r²SCAN predicts that MgAuGa (Pnma) has a plasma frequency anisotropy ω$_{p}$,mid/ω$_{p}$,max along the principal axes of 0.95, a total solar absorptance of a smooth, flat surface of 29 %, a visible light transmission (VLT) at 10 nm film thickness of 24 %, a plasmonic FOM (−Re ε/Im ε) at 300 nm of 1.28, a R at 300 nm of 68 % and a difference in reflectivity between polarization directions at a wavelength of 300 nm of 9 points.
the Boltzmann equation for a metal (on r2SCAN's electron-phonon coupling, with PBEsol's spin-orbit correction) gives RhIr2Sn3 (Amm2) (spin-orbit: if heavy) a phonon contribution to the electrical resistivity at 300 K at the r2SCAN level, with any spin-orbit coupling (SOC) correction included of 6.67 μΩ cm, an intrinsic (phonon-limited) resistivity along the easy transport direction at 300 K of 2.42 μΩ cm, a ratio of the resistivity along the least conductive direction to that along the most conductive of 26.34, an electron mean free path λ at 300 K (r2SCAN, with any SOC correction) of 23.8 nm, a r2SCAN Drude scattering time τ of electrons at 300 K, including any SOC correction of 25.7 fs and a 300 K resistivity of 8-nm-wide square nanowires from r2SCAN, corrected for spin-orbit interaction where applicable of 4.4 μΩ cm.
r²SCAN predicts that BeGeN2 (Pna21) has a net spin moment of 0.00 Bohr magnetons per atom.
HSEsol predicts that Zr$_{6}$Ta$_{2}$Ir$_{5}$Ag$_{3}$Sn$_{6}$Ge$_{2}$ (I$\bar{4}$3m, cubic) has a calculated E$_{g}$^dir of 1.18 eV and a density of 10.42 g/cm3.